[MACE-MPA-0 (machine-learned potential)] Re2 Sc1 Ta1 V2 (space group Imm2): lowest Γ-point phonon frequency excluding acoustic modes (imaginary reported as negative) = 85.37 cm-1